BaPd2GeSb (space group #129) | DFT (r2SCAN) | plasma frequency 4.58 eV | rms Fermi velocity 5.90 ×10⁵ m/s | resistivity times mean free path 14.6 ×10⁻¹⁶ Ω m² | lowest plasma frequency 3.26 eV | highest plasma frequency 5.12 eV | resistivity times mean free path along best axis 11.7 ×10⁻¹⁶ Ω m²
BiB2O4F (space group #145) | DFT (r2SCAN) | elastic constant (C15) -7.0 GPa
CsZnPO4 (space group P21/c) | DFT (r2SCAN) | nearest neighbours (P–O) 1.52 Å | nearest neighbours (Zn–O) 1.92 Å | nearest neighbours (Cs–O) 3.03 Å
RuIr5Ga6 (space group #71) | DFT (r2SCAN) | mean Bader charge (Ru) -0.49 e | mean Bader charge (Ir) -0.92 e | mean Bader charge (Ga) 0.85 e